Calculations on antimony pentachloride [P6$_3$/mmc] with r2SCAN+D4 yield a theoretical band gap of 2.0 eV.
With HSE06 hybrid DFT, we obtain for BaZnAsF [P4/nmm] a theoretical band gap of 1.0 eV.
Calculations on Pb$_2$AuReO$_6$ [P$\bar{1}$] with HSE06 hybrid DFT yield a theoretical band gap of 3.1 eV.
With DFT (PBE), we obtain for CsGdZnSe$_3$ [Cmcm] a theoretical band gap of 1.5 eV.
With r2SCAN+rVV10, we obtain for RhSCl [P2$_1$/m] a theoretical band gap of 1.0 eV.
Calculations on stannite Ag$_2$CdGeSe$_4$ with GW (G₀W₀@r2SCAN) yield a theoretical band gap of 0.7 eV.
With r2SCAN0, we obtain for Be$_2$Al$_2$O$_5$ [C2/m] a theoretical band gap of 9.8 eV.
Calculations on RbBF4 [F-43m] with HSE06 hybrid DFT yield a theoretical band gap of 9.3 eV.